Simulation summary

compound	space group	system	method	remark	defect concentration for a 10% reduction in lattice thermal conductivity at 300 K [cm^-3]	defect concentration for a 50% reduction in lattice thermal conductivity at 300 K [cm^-3]
corundum (Al₂O₃)	-	substitutional Ta on the Al site (Ta_Al), defects of charge +2, no scattering by free electrons or holes, mean over crystal directions	PBEsol (partly with r2SCAN force constants) + T-matrix and Boltzmann transport	the same calculation in r2SCAN missed its lab check on dopants that give free carriers; the defect's scattering is probably a little low; may not be converged in the phonon mesh	1.3e+19	2.3e+20
zincblende CSi	-	P in an interstitial position (Pᵢ), q = +5, no scattering by free electrons or holes	HSE06 (partly with r2SCAN force constants) + T-matrix and Boltzmann transport	the same calculation in r2SCAN missed its lab check on dopants that give free carriers; the defect's scattering is probably a little low; may not be converged in the phonon mesh	5.1e+18	9.9e+19
c-AsB	-	Ta in an interstitial position (Taᵢ), q = +1, no scattering by free electrons or holes	HSE06 (partly with r2SCAN force constants) + T-matrix and Boltzmann transport	the same calculation in r2SCAN missed its lab check on dopants that give free carriers; from a small supercell, whose images affect the defect strongly	1.8e+17	1.7e+18
zincblende Ge₀.₅Si₀.₅	F-43m, No. 216	substitutional N on the Ge site (N_Ge), ordered structure, charge state -1, off-center N, free-carrier scattering neglected	r2SCAN + T-matrix and Boltzmann transport	this method missed its lab check on dopants that give free carriers; the real, disordered material conducts heat much less well; its structure depends on the supercell's size	8.5e+17	1.7e+19